DFT results

Hf2TiC3 in I4/mmm was studied in r²SCAN, where its elastic stiffness constant C33 equals 527.1 GPa, its elastic stiffness constant C44 equals 181.8 GPa, its Poisson's ratio (Hill) equals 0.197, its isotropic aggregate VP equals 6.986 km/s, its aggregate shear-wave velocity VS equals 4.292 km/s and its θD from elastic constants equals 619.9 K. Within GGA-PBEsol, Zr2TiC in P-6m2 is found to have an elastic stiffness constant C33 of 193.9 GPa, an elastic stiffness constant C44 of 38.71 GPa, a Poisson's ratio (Hill) of 0.294, an isotropic aggregate VP of 5.796 km/s, an aggregate shear-wave velocity VS of 3.133 km/s and a θD from elastic constants of 407.6 K. Within HSE, HfNiCuSi2 in I-4m2 is found to have an elastic stiffness constant C33 of 285.2 GPa, an elastic stiffness constant C44 of 109.1 GPa, a Poisson's ratio (Hill) of 0.276, an isotropic aggregate VP of 5.830 km/s, an aggregate shear-wave velocity VS of 3.243 km/s and a θD from elastic constants of 449.1 K. Within GGA-PBEsol, ZrTi2AlB in P4/mmm is found to have an elastic stiffness constant C33 of 319.2 GPa, an elastic stiffness constant C44 of 69.94 GPa, a Poisson's ratio (Hill) of 0.208, an isotropic aggregate VP of 7.562 km/s, an aggregate shear-wave velocity VS of 4.589 km/s and a θD from elastic constants of 592.9 K. Within HSE, Y3Pt2Ga in P4/mmm is found to have an elastic stiffness constant C33 of 155.0 GPa, an elastic stiffness constant C44 of 41.35 GPa, a Poisson's ratio (Hill) of 0.312, an isotropic aggregate VP of 4.004 km/s, an aggregate shear-wave velocity VS of 2.093 km/s and a θD from elastic constants of 249.2 K. Hf2GaC in P63/mmc was studied in HSE, where its elastic stiffness constant C33 equals 276.0 GPa, its elastic stiffness constant C44 equals 108.1 GPa, its Poisson's ratio (Hill) equals 0.191, its isotropic aggregate VP equals 5.215 km/s, its aggregate shear-wave velocity VS equals 3.222 km/s and its θD from elastic constants equals 417.1 K. Within GGA-PBEsol, CaSrZnN2 in I4mm is found to have an elastic stiffness constant C33 of 202.6 GPa, an elastic stiffness constant C44 of 24.19 GPa, a Poisson's ratio (Hill) of 0.279, an isotropic aggregate VP of 5.579 km/s, an aggregate shear-wave velocity VS of 3.091 km/s and a θD from elastic constants of 396.6 K. Ta2NbMo3 in P4/mmm was studied in GGA-PBEsol, where its elastic stiffness constant C33 equals 417.6 GPa, its elastic stiffness constant C44 equals 72.45 GPa, its direction-averaged Drude plasma frequency equals 7.928 eV, its ab-plane unscreened plasma frequency equals 8.112 eV, its c-axis Drude plasma frequency equals 7.548 eV and its ρ0λ averaged over transport directions equals 6.856 10⁻¹⁶ Ω m². Zr2CSb in P63/mmc was studied in GGA-PBEsol, where its elastic stiffness constant C33 equals 243.9 GPa, its elastic stiffness constant C44 equals 110.2 GPa, its Poisson's ratio (Hill) equals 0.307, its isotropic aggregate VP equals 5.530 km/s, its aggregate shear-wave velocity VS equals 2.918 km/s and its θD from elastic constants equals 374.2 K. Zr2Si in I4/mcm was studied in r²SCAN, where its elastic stiffness constant C33 equals 253.8 GPa, its elastic stiffness constant C44 equals 116.6 GPa, its Poisson's ratio (Hill) equals 0.205, its isotropic aggregate VP equals 6.587 km/s, its aggregate shear-wave velocity VS equals 4.011 km/s and its θD from elastic constants equals 491.0 K. Ta2Nb4C3 in P-3m1 was studied in GGA-PBEsol, where its elastic stiffness constant C33 equals 465.6 GPa, its elastic stiffness constant C44 equals 73.25 GPa, its Poisson's ratio (Hill) equals 0.319, its isotropic aggregate VP equals 6.072 km/s, its aggregate shear-wave velocity VS equals 3.133 km/s and its θD from elastic constants equals 435.9 K. Within GGA-PBEsol, Mg2GeSe4 in I-42m is found to have an elastic stiffness constant C33 of 29.61 GPa, an elastic stiffness constant C44 of 17.79 GPa, a Poisson's ratio (Hill) of 0.331, an isotropic aggregate VP of 3.294 km/s, an aggregate shear-wave velocity VS of 1.654 km/s and a θD from elastic constants of 184.0 K. IrNiCuAl3 in P4mm was studied in HSE12, where its elastic stiffness constant C33 equals 254.0 GPa, its elastic stiffness constant C44 equals 129.2 GPa, its Poisson's ratio (Hill) equals 0.253, its isotropic aggregate VP equals 6.091 km/s, its aggregate shear-wave velocity VS equals 3.505 km/s and its θD from elastic constants equals 496.9 K. Within GGA-PBEsol, MgYZnGe2 in P3m1 is found to have an elastic stiffness constant C33 of 101.3 GPa, an elastic stiffness constant C44 of 30.79 GPa, a direction-averaged Drude plasma frequency of 4.806 eV, an ab-plane unscreened plasma frequency of 4.751 eV, a c-axis Drude plasma frequency of 4.913 eV and a ρ0λ averaged over transport directions of 15.03 10⁻¹⁶ Ω m². Within HISS, TlIrTe2 in P-3m1 is found to have an elastic stiffness constant C33 of 74.35 GPa, an elastic stiffness constant C44 of 23.20 GPa, a Poisson's ratio (Hill) of 0.289, an isotropic aggregate VP of 3.154 km/s, an aggregate shear-wave velocity VS of 1.718 km/s and a θD from elastic constants of 189.1 K. Within GGA-PBEsol, VW2NbSi8 in P4/mmm is found to have an elastic stiffness constant C33 of 486.6 GPa, an elastic stiffness constant C44 of 211.3 GPa, a Poisson's ratio (Hill) of 0.176, an isotropic aggregate VP of 7.574 km/s, an aggregate shear-wave velocity VS of 4.750 km/s and a θD from elastic constants of 655.3 K. Within GGA-PBEsol, K2LaTlI6 in R3 is found to have an elastic stiffness constant C33 of 11.45 GPa, an elastic stiffness constant C44 of 4.21 GPa, a Poisson's ratio (Hill) of 0.386, an isotropic aggregate VP of 1.935 km/s, an aggregate shear-wave velocity VS of 0.835 km/s and a θD from elastic constants of 77.69 K. Sn3Ge2Se10 in P-3m1 was studied in r²SCAN+rVV10 (remark: doubtful: it relaxed to a cell whose proportions differ from the given one's by over 8%), where its elastic stiffness constant C33 equals 28.65 GPa, its elastic stiffness constant C44 equals 8.70 GPa and its Poisson's ratio (Hill) equals 0.261. YScCu2Ga2 in P-3m1 was studied in HSEsol, where its elastic stiffness constant C33 equals 166.0 GPa, its elastic stiffness constant C44 equals 53.69 GPa, its Poisson's ratio (Hill) equals 0.217, its isotropic aggregate VP equals 5.444 km/s, its aggregate shear-wave velocity VS equals 3.273 km/s and its θD from elastic constants equals 414.9 K. Within GGA-PBEsol, Zr2Cu2GeSiP2 in P-4m2 is found to have an elastic stiffness constant C33 of 226.3 GPa, an elastic stiffness constant C44 of 99.33 GPa, a Poisson's ratio (Hill) of 0.231, an isotropic aggregate VP of 6.545 km/s, an aggregate shear-wave velocity VS of 3.871 km/s and a θD from elastic constants of 517.4 K. Na4OCl2 in I4/mmm was studied in N12, where its elastic stiffness constant C33 equals 61.78 GPa, its elastic stiffness constant C44 equals 15.81 GPa, its Poisson's ratio (Hill) equals 0.249, its isotropic aggregate VP equals 5.030 km/s, its aggregate shear-wave velocity VS equals 2.908 km/s and its θD from elastic constants equals 355.8 K. Ti2RhAl8 in P4/mmm was studied in GGA-PBEsol, where its elastic stiffness constant C33 equals 207.5 GPa, its elastic stiffness constant C44 equals 77.20 GPa, its Poisson's ratio (Hill) equals 0.257, its isotropic aggregate VP equals 7.207 km/s, its aggregate shear-wave velocity VS equals 4.122 km/s and its θD from elastic constants equals 544.1 K. Li7O2Cl3 in I4/mmm was studied in GGA-PBEsol, where its elastic stiffness constant C33 equals 83.38 GPa, its elastic stiffness constant C44 equals 32.22 GPa, its Poisson's ratio (Hill) equals 0.227, its isotropic aggregate VP equals 6.583 km/s, its aggregate shear-wave velocity VS equals 3.915 km/s and its θD from elastic constants equals 558.7 K. Ca2AuO2Br in R-3m was studied in GGA-PBEsol, where its elastic stiffness constant C33 equals 112.2 GPa, its elastic stiffness constant C44 equals 16.89 GPa, its Poisson's ratio (Hill) equals 0.338, its isotropic aggregate VP equals 4.093 km/s, its aggregate shear-wave velocity VS equals 2.023 km/s and its θD from elastic constants equals 251.4 K. Within GGA-PBEsol, Hf2RhAl3 in R-3m is found to have an elastic stiffness constant C33 of 285.6 GPa, an elastic stiffness constant C44 of 92.76 GPa, a direction-averaged Drude plasma frequency of 3.794 eV, an ab-plane unscreened plasma frequency of 3.406 eV, a c-axis Drude plasma frequency of 4.470 eV and a ρ0λ averaged over transport directions of 13.41 10⁻¹⁶ Ω m². Within GGA-PBEsol, YMo2Al4 in I4/mmm is found to have an elastic stiffness constant C33 of 305.7 GPa, an elastic stiffness constant C44 of 78.18 GPa, a Poisson's ratio (Hill) of 0.235, an isotropic aggregate VP of 6.904 km/s, an aggregate shear-wave velocity VS of 4.062 km/s and a θD from elastic constants of 521.9 K. Ba3Zr2PbO9 in P-3m1 was studied in GGA-PBEsol, where its elastic stiffness constant C33 equals 249.6 GPa, its elastic stiffness constant C44 equals 90.73 GPa, its Poisson's ratio (Hill) equals 0.262, its isotropic aggregate VP equals 6.099 km/s, its aggregate shear-wave velocity VS equals 3.464 km/s and its θD from elastic constants equals 465.9 K. YSc2InN in P4/mmm was studied in GGA-PBEsol, where its elastic stiffness constant C33 equals 229.1 GPa, its elastic stiffness constant C44 equals 71.37 GPa, its direction-averaged Drude plasma frequency equals 2.963 eV, its ab-plane unscreened plasma frequency equals 2.922 eV, its c-axis Drude plasma frequency equals 3.045 eV and its ρ0λ averaged over transport directions equals 20.81 10⁻¹⁶ Ω m². Cu3CdZn2S6 in P3m1 was studied in GGA-PBEsol, where its elastic stiffness constant C33 equals 155.3 GPa, its elastic stiffness constant C44 equals 16.99 GPa, its Poisson's ratio (Hill) equals 0.378, its isotropic aggregate VP equals 4.879 km/s, its aggregate shear-wave velocity VS equals 2.163 km/s and its θD from elastic constants equals 273.4 K. Sn2Pb9Si in P3m1 was studied in r²SCAN, where its elastic stiffness constant C33 equals 57.88 GPa, its elastic stiffness constant C44 equals 12.34 GPa, its Poisson's ratio (Hill) equals 0.326, its isotropic aggregate VP equals 2.581 km/s, its aggregate shear-wave velocity VS equals 1.311 km/s and its θD from elastic constants equals 129.2 K. Within GGA-PBEsol, BaScF5 in P4/mmm is found to have an elastic stiffness constant C33 of 154.9 GPa, an elastic stiffness constant C44 of 21.35 GPa, a Poisson's ratio (Hill) of 0.322, an isotropic aggregate VP of 5.541 km/s, an aggregate shear-wave velocity VS of 2.838 km/s and a θD from elastic constants of 405.8 K. Within GGA-PBEsol, LaZnSi in P63/mmc is found to have an elastic stiffness constant C33 of 122.1 GPa, an elastic stiffness constant C44 of 63.76 GPa, a direction-averaged Drude plasma frequency of 3.498 eV, an ab-plane unscreened plasma frequency of 3.788 eV, a c-axis Drude plasma frequency of 2.831 eV and a ρ0λ averaged over transport directions of 15.59 10⁻¹⁶ Ω m².